First-principles data

compound; space group; theory; remark; result; experiment
tetragonal NiPtAl4; P4/mmm, no. 123; r²SCAN; -; mean atomic volume 16.1 Å3/atom; -
cubic GdPdCu4; F-43m, no. 216; r²SCAN; -; "ρ_calc 9.86 g/cc; signed distance to the hull of all other phases (positive above) -21 meV/atom; cohesive energy of the solid 4.27 eV atom⁻¹; DOS at the Fermi level 0.48 per eV per atom"; -
tetragonal Cs2Co2Te2Cl; I4/mmm, no. 139; r2SCAN+rVV10; the magnetic order is undecided; "maximum local magnetic moment 2.09 μ_B; saturation magnetization 0.26 T; spin polarization ratio at the Fermi energy (absolute value) 4 %; energy of the lowest non-ferromagnetic order relative to the ferromagnetic state 0.0 meV per magnetic atom"; -
defect chalcopyrite cadmium thioaluminate; I-4, no. 82; GGA-PBE; -; theoretical band gap 2.70 eV; band gap 4.2 eV (tetragonal, approximate)
CuAl3As2Se2; P-4m2; HSE; -; theoretical band gap 2.03 eV; -
orthorhombic MoMnSi; Cmcm, no. 63; r²SCAN; -; mean atomic volume 12.7 Å3/atom; -
Sr2CrRuO6; Fm-3m; r2SCAN+U; -; magnetic moment per atom 0.00 Bohr magnetons per atom; -
hexagonal LuPdTl; P-62m, no. 189; r²SCAN; -; mean atomic volume 21.1 Å3/atom; -
hexagonal Na2W3Mo3Se6; P-6, no. 174; r²SCAN; -; magnetic moment per atom 0.00 Bohr magnetons per atom; -
β-VO(SO4); Pnma; r2SCAN+U; -; "maximum local magnetic moment 0.74 μ_B; saturation magnetization 0.00 T; energy of the lowest non-ferromagnetic order relative to the ferromagnetic state -3 meV per magnetic atom"; -
NaAuS; Fddd; GGA-PBE; -; mean atomic volume 23.6 Å3/atom; -
ZnCo3O4; Pmn21; r²SCAN; -; magnetic moment per atom 0.00 Bohr magnetons per atom; -